First-principles data

SmAuO2 (R-3m, no. 166) | HSE06 | theoretical band gap: 0.0 eV
LaHfP2 (R-3m, no. 166) | HSE06 | theoretical band gap: 0.0 eV
SnPb2Si13 (P-42m, no. 111), biaxially strained by +2.4% in the (001) plane, cell otherwise fixed | PBEsol | theoretical band gap: 0.0 eV
Ni3Te4 (R-3m) | PBEsol | theoretical band gap: 0.0 eV